Computed values

Ti2TaAl3 (010) (space group Cmmm, no. 65), 17.8 Å slab; optB88-vdW (remark: doubtful: it includes the strain energy of another functional's geometry); surface energy 1.67 J/m2
Tl4SSe (010) (space group C2/m, no. 12), 8.7 Å slab; DFT (r2SCAN); surface energy 0.25 J/m2